| crystal | symmetry | theory | theoretical band-gap energy [eV] |
|---|---|---|---|
| Ga4TeSSe2 | P3m1 | HSE06 | 1.39 |